P63mc 4H-SiC with 2.08% Ge occupancy of the C sublattice (1.0×10²¹ cm⁻³), periodically repeated neutral dopants, k site coordinated by 4 Si, r2SCAN lattice constants of the pristine host, site symmetry 3m, no SOC; TASK on r²SCAN geometries (remark: not checked against measurements; another form is close in energy, and other methods may prefer it); shift on doping of the fourth-lowest level into which the conduction band edge splits 0.302 eV; spectral weight of the fourth-lowest level into which the conduction band edge splits 8 %
4H-SiC (P63mc) with In on 6.25% of the C sites (3.0×10²¹ cm⁻³), periodic array of neutral dopants, site beside 4 Si (hexagonal), at the undoped r2SCAN lattice, site symmetry 3m, no spin-orbit coupling; TASK on r²SCAN geometries (remark: not checked against measurements; another form is close in energy, and other methods may prefer it; the conduction band edge is ill-defined); shift on doping of the fourth-lowest level into which the conduction band edge splits (majority spin) 0.480 eV; spectral weight of the fourth-lowest level into which the conduction band edge splits (majority spin) 10 %; shift on doping of the fifth-lowest level into which the conduction band edge splits (majority spin) 0.970 eV; spectral weight of the fifth-lowest level into which the conduction band edge splits (majority spin) 8.0 %
4H-SiC (P63mc) with Sn on 6.25% of the Si sites (3.0×10²¹ cm⁻³), periodic array of neutral dopants, site beside 4 C (hexagonal), at the undoped r2SCAN lattice, site symmetry 3m, no spin-orbit coupling; r2SCAN (remark: not checked against measurements; another form is close in energy, and other methods may prefer it); shift on doping of the fourth-lowest level into which the conduction band edge splits 0.345 eV; spectral weight of the fourth-lowest level into which the conduction band edge splits 9 %
Cl-doped 2H-WS2 (P63/mmc) with 2.08% of S sites substituted (7.7×10²⁰ cm⁻³), ordered uncharged dopants in a bulk layered crystal, r2SCAN+rVV10-optimized lattice of the undoped material, spin-orbit effects ignored; r²SCAN on r²SCAN+rVV10 geometries (remark: not checked against measurements); shift on doping of the fourth-lowest level into which the conduction band edge splits 0.008 eV; spectral weight of the fourth-lowest level into which the conduction band edge splits 22 %
2H-MoS2 (P63/mmc) with 6.25% of the S atoms replaced by Br (2.3×10²¹ cm⁻³), ordered uncharged dopants in a bulk layered crystal, r2SCAN+rVV10-optimized lattice of the undoped material, spin-orbit effects ignored; LAK on r²SCAN+rVV10 geometries (remark: not checked against measurements; its carriers are neither clearly free nor bound; the conduction band edge is ill-defined); shift on doping of the fourth-lowest level into which the conduction band edge splits (majority spin) 0.364 eV; spectral weight of the fourth-lowest level into which the conduction band edge splits (majority spin) 7 %
2H-MoSe2 (P63/mmc) with 6.25% of the Se atoms replaced by Br (2.0×10²¹ cm⁻³), ordered uncharged dopants in a bulk layered crystal, r2SCAN+rVV10-optimized lattice of the undoped material, spin-orbit effects ignored; HSE06 on r²SCAN+rVV10 geometries (remark: not checked against measurements; its carriers are neither clearly free nor bound; the conduction band edge is ill-defined); shift on doping of the fourth-lowest level into which the conduction band edge splits (majority spin) 0.147 eV; spectral weight of the fourth-lowest level into which the conduction band edge splits (majority spin) 16 %